DFT results

Formula & Space group & System & Theory & Remark & Result \\
\hline
InGaZnO$_4$ (indium gallium zinc oxide) & P2/m & Re$_{Ga}$ defect, with its cations ordered, net spin 2 μB at charge +2 and 3 μB at charge +1 & HISS & from an extrapolated curve; such values missed their lab check & relaxation energy in charge state +1, from the equilibrium geometry of charge state +2 1.52 eV; dimensionless Huang–Rhys coupling constant S for the defect relaxing in charge state +1 from its charge +2 geometry 47 \\
GaN (gallium nitride) & - & Mo$_{Ga}$ defect, net spin 0 μB at charge +3 and 1 μB at charge +2 & HISS & such values missed their lab check & relaxation energy in charge state +3, from the equilibrium geometry of charge state +2 0.71 eV; dimensionless Huang–Rhys coupling constant S for the defect relaxing in charge state +3 from its charge +2 geometry 12; effective phonon frequency ħΩ for charge state +3 in the +3/+2 configuration coordinate diagram 54 meV; relaxation energy in charge state +2, from the equilibrium geometry of charge state +3 0.73 eV; dimensionless Huang–Rhys coupling constant S for the defect relaxing in charge state +2 from its charge +3 geometry 13; effective phonon frequency ħΩ for charge state +2 in the +3/+2 configuration coordinate diagram 53 meV \\
beta-Si$_3$N$_4$ & - & V$_{N}$-V$_{Si}$ pair, on the N site with 3 Si neighbours at a mean 1.73 Å, net spin 3 μB at charge +2 and 2 μB at charge +1 & r²SCAN & the same atoms are lower as another defect; the spin is unsure; one charge would lose its carrier to a band; from an extrapolated curve; such values missed their lab check & relaxation energy in charge state +2, from the equilibrium geometry of charge state +1 0.53 eV; dimensionless Huang–Rhys coupling constant S for the defect relaxing in charge state +2 from its charge +1 geometry 8.2 \\
diamond cubic Si & Fd-3m & Pd on Si's site, net spin 0 μB at charge 0 and 1 μB at charge -1 & r²SCAN & the spin is unsure; such values missed their lab check & relaxation energy in charge state 0, from the equilibrium geometry of charge state -1 0.14 eV; dimensionless Huang–Rhys coupling constant S for the defect relaxing in charge state 0 from its charge -1 geometry 9.4; effective phonon frequency ħΩ for charge state 0 in the 0/-1 configuration coordinate diagram 14 meV; relaxation energy in charge state -1, from the equilibrium geometry of charge state 0 0.10 eV; dimensionless Huang–Rhys coupling constant S for the defect relaxing in charge state -1 from its charge 0 geometry 8.7; effective phonon frequency ħΩ for charge state -1 in the 0/-1 configuration coordinate diagram 12 meV \\
monoclinic Ga$_2$O$_3$ & - & Te$_{O}$ defect, on the O site with 3 Ga neighbours at a mean 1.91 Å, net spin 0 μB at charge +6 and 1 μB at charge +5, in a metastable form at charge +6 & HSE06 & it has rearranged away from the named sites; the same atoms are lower as another defect; one charge is never the lowest (negative U); an unsure charge correction; such values missed their lab check & relaxation energy in charge state +6, from the equilibrium geometry of charge state +5 1.86 eV; dimensionless Huang–Rhys coupling constant S for the defect relaxing in charge state +6 from its charge +5 geometry 41; effective phonon frequency ħΩ for charge state +6 in the +6/+5 configuration coordinate diagram 42 meV; relaxation energy in charge state +5, from the equilibrium geometry of charge state +6 1.64 eV; dimensionless Huang–Rhys coupling constant S for the defect relaxing in charge state +5 from its charge +6 geometry 48; effective phonon frequency ħΩ for charge state +5 in the +6/+5 configuration coordinate diagram 30 meV \\
m-HfO$_2$ & - & P$_{Hf}$ defect, net spin 0 μB at charge +1 and 1 μB at charge 0, in a metastable form at charge 0 & HSE06 & one charge is never the lowest (negative U); from an extrapolated curve; such values missed their lab check & relaxation energy in charge state 0, from the equilibrium geometry of charge state +1 1.09 eV; dimensionless Huang–Rhys coupling constant S for the defect relaxing in charge state 0 from its charge +1 geometry 35 \\
quartz (SiO$_2$) & P3$_2$21 & P$_{O}$ defect, net spin 1 μB at charge +4 and 0 μB at charge +3, in a metastable form at charge +3 & HISS & it has rearranged away from the named sites; one charge is never the lowest (negative U); a lower electronic state was found; an unsure charge correction; such values missed their lab check & relaxation energy in charge state +4, from the equilibrium geometry of charge state +3 1.22 eV; dimensionless Huang–Rhys coupling constant S for the defect relaxing in charge state +4 from its charge +3 geometry 26; effective phonon frequency ħΩ for charge state +4 in the +4/+3 configuration coordinate diagram 38 meV; relaxation energy in charge state +3, from the equilibrium geometry of charge state +4 1.18 eV; dimensionless Huang–Rhys coupling constant S for the defect relaxing in charge state +3 from its charge +4 geometry 29; effective phonon frequency ħΩ for charge state +3 in the +4/+3 configuration coordinate diagram 33 meV \\
ZnO (zinc oxide) & - & N$_{O}$ defect, net spin 2 μB at charge +1 and 1 μB at charge 0 & HSE06 & one charge is never the lowest (negative U); such values missed their lab check & relaxation energy in charge state +1, from the equilibrium geometry of charge state 0 0.56 eV; dimensionless Huang–Rhys coupling constant S for the defect relaxing in charge state +1 from its charge 0 geometry 23; effective phonon frequency ħΩ for charge state +1 in the +1/0 configuration coordinate diagram 17 meV; relaxation energy in charge state 0, from the equilibrium geometry of charge state +1 0.82 eV; dimensionless Huang–Rhys coupling constant S for the defect relaxing in charge state 0 from its charge +1 geometry 28; effective phonon frequency ħΩ for charge state 0 in the +1/0 configuration coordinate diagram 24 meV \\
4H-SiC & P63mc & interstitial H next to interstitial N, net spin 1 μB at charge +1 and 0 μB at charge 0 & HSE06 & such values missed their lab check & relaxation energy in charge state +1, from the equilibrium geometry of charge state 0 0.48 eV; dimensionless Huang–Rhys coupling constant S for the defect relaxing in charge state +1 from its charge 0 geometry 5.6; effective phonon frequency ħΩ for charge state +1 in the +1/0 configuration coordinate diagram 81 meV; relaxation energy in charge state 0, from the equilibrium geometry of charge state +1 0.51 eV; dimensionless Huang–Rhys coupling constant S for the defect relaxing in charge state 0 from its charge +1 geometry 5.6; effective phonon frequency ħΩ for charge state 0 in the +1/0 configuration coordinate diagram 86 meV \\
α-Al$_2$O$_3$ & - & Se$_{O}$ defect, net spin 1 μB at charge +3 and 0 μB at charge +2, in a metastable form at charge +3 and +2 & HSE06 & one charge is never the lowest (negative U); such values missed their lab check & relaxation energy in charge state +3, from the equilibrium geometry of charge state +2 1.98 eV; relaxation energy in charge state +2, from the equilibrium geometry of charge state +3 2.27 eV \\
Ge & - & C$_{Ge}$-V$_{Ge}$ pair, net spin 0 μB at charge 0 and 1 μB at charge -1 & DD-r2SCAN & the spin is unsure; may be a broken-symmetry spin state; from an extrapolated curve; such values missed their lab check & relaxation energy in charge state 0, from the equilibrium geometry of charge state -1 0.08 eV; dimensionless Huang–Rhys coupling constant S for the defect relaxing in charge state 0 from its charge -1 geometry 8.1 \\
monoclinic ZrO$_2$ & P2$_1$/c & Rh$_{Zr}$ defect, net spin 3 μB at charge +2 and 2 μB at charge +1 & HISS & the same atoms are lower as another defect; such values missed their lab check & relaxation energy in charge state +2, from the equilibrium geometry of charge state +1 1.25 eV; dimensionless Huang–Rhys coupling constant S for the defect relaxing in charge state +2 from its charge +1 geometry 31; effective phonon frequency ħΩ for charge state +2 in the +2/+1 configuration coordinate diagram 35 meV; relaxation energy in charge state +1, from the equilibrium geometry of charge state +2 1.14 eV; dimensionless Huang–Rhys coupling constant S for the defect relaxing in charge state +1 from its charge +2 geometry 26; effective phonon frequency ħΩ for charge state +1 in the +2/+1 configuration coordinate diagram 38 meV \\
c-In$_2$O$_3$ & - & Fe$_{In}$ defect, on the In site with 6 O neighbours at a mean 2.18 Å, net spin 3 μB at charge +2 and 4 μB at charge +1, in a metastable form at charge +1 & r²SCAN & a lower electronic state was found; from an extrapolated curve; such values missed their lab check & relaxation energy in charge state +2, from the equilibrium geometry of charge state +1 0.80 eV; dimensionless Huang–Rhys coupling constant S for the defect relaxing in charge state +2 from its charge +1 geometry 21 \\
HfSiO$_4$ & I4$_1$/amd & P$_{Si}$ defect, net spin 0 μB at charge +1 and 1 μB at charge 0 & DD-r2SCAN & one charge is never the lowest (negative U); from an extrapolated curve; such values missed their lab check & relaxation energy in charge state 0, from the equilibrium geometry of charge state +1 3.27 eV; dimensionless Huang–Rhys coupling constant S for the defect relaxing in charge state 0 from its charge +1 geometry 65 \\
GaSb (gallium antimonide) & - & Hf$_{Ga}$ defect & DD-RSH-CAM & an unsure finite-size correction; a charge may not be stable; unreliable, as a larger cell changes the relaxation energy greatly; this method missed its lab check on levels & structural relaxation energy after a defect of charge 0 captures a hole 0.03 eV \\